formula  space group  case  functional  remark  result
hydroxyl-terminated monoclinic HfO₂ (-111) (terminal OH: 2.3 nm⁻², bridging OH: 2.3 nm⁻², H₂O: 2.3 nm⁻²)  -  surface Hf atom (bonded to 7 O; 2.0 Å below the adsorbate-free surface's top heavy atom) beside intact adsorbed Hf(NMe2)4, coverage 0.76 per nm²  r²SCAN on r²SCAN+rVV10 geometries  at best metastable, as a reacted form is lower; a bond of the surface opens  Bader charge of Hf (ground state) 2.67 e; Bader charge of Hf (with the core hole, counting its charge) 2.82 e
baddeleyite (ZrO₂)  -  Al_Zr-Hf_Zr associate, charge -1, atom: Hf with 7 O at 2.04 to 2.25 Å, part of the defect  r2SCAN  -  Bader charge of Hf (ground state) 2.64 e
zircon-type HfSiO₄  -  F_O-v_Hf associate, charge -1, atom: Hf with 7 O at 1.97 to 2.28 Å and 1 F at 2.43 Å, 2.4 Å from the defect  r2SCAN  -  Bader charge of Hf (ground state) 2.73 e; change in the Bader charge of Hf (from the perfect crystal) -0.01 e
beta-Si₃N₄ (0001) (clean surface)  -  Hf atom (bonded to 4 N, and to 3 N of the surface) of intact adsorbed Hf(NEtMe)4, coverage 0.67 per nm²  r²SCAN on r²SCAN+rVV10 geometries  the surface is metastable, as it has a lower form; partly dissociated, with a bond stretched by over 18%; less sure, as electrons probably drifted into a level that the hole pulls down  Bader charge of Hf (with the core hole, counting its charge) 2.39 e; adsorbate's gain of Bader electrons with the core hole (which overstates the charge transfer) 0.50
hydroxyl-covered (0001) face of alpha-Al₂O₃ bearing 15.3 bridged OH groups per square nanometre  -  Hf atom (in a molecule with no bond to the surface; bonded to O and 11 C) of intact adsorbed Hf(MeCp)2Me(OMe), coverage 0.73 per nm²  r²SCAN on r²SCAN+rVV10 geometries  -  Bader charge of Hf (ground state) 2.20 e; Bader charge of Hf (with the core hole, counting its charge) 2.11 e; adsorbate's gain of Bader electrons with the core hole (which overstates the charge transfer) 0.06
hydroxylated MgO(111) (13.1 bridging OH/nm²)  -  Hf atom (bonded to 4 N, and to O of the surface) of intact adsorbed Hf(NMe2)4, coverage 1.09 per nm²  r²SCAN on r²SCAN+rVV10 geometries  -  Bader charge of Hf (ground state) 2.40 e; Bader charge of Hf (with the core hole, counting its charge) 2.39 e; adsorbate's gain of Bader electrons with the core hole (which overstates the charge transfer) 0.17
OH-terminated amorphous Ta₂O₅ (4.7 OH nm⁻²)  -  Hf atom (in C6H16HfN2; bonded to 2 N, and to 3 O of the surface) of the adsorbed product of the step O-H* + O-Hf(NEtMe)3* → (O)2Hf(NEtMe)2* + HNEtMe (earlier: Hf(NEtMe)4 binds at O-H and loses NEtMe as HNEtMe), coverage 0.79 per nm²  r²SCAN on r²SCAN+rVV10 geometries  one small patch, and a learned potential made the glass; the surface is metastable, as it has a lower form; the product may have lower forms  Bader charge of Hf (ground state) 2.45 e; Bader charge of Hf (with the core hole, counting its charge) 2.51 e; adsorbate's gain of Bader electrons with the core hole (which overstates the charge transfer) 0.36
TaN  P-6m2  Hf on Ta's site  r2SCAN  -  Bader charge of Hf 1.84 e; magnetic moment of Hf 0 μB; relaxation volume 2.3 Å³; shortest Hf-N distance 2.26 Å; shortest Hf-Ta distance 2.89 Å
amorphous HfO2 between TaN(001) electrodes with 4.8 more O per nm²  -  Hf atom (bonded to 1 H at 2.00 Å and 5 O at 2.01 to 2.27 Å; bonded to the added H; 3.4 Å into the amorphous HfO2 from the electrode's outer plane) at interstitial H (1.8 Å into the amorphous HfO2 from the electrode's outer plane) in a stack  r2SCAN  one small model of the interface; the stack has a lower, rebuilt form  Bader charge of Hf (ground state) 2.65 e; gain of electrons on the atom with a core hole (in the bands within about 1 eV of the Fermi level) 0.42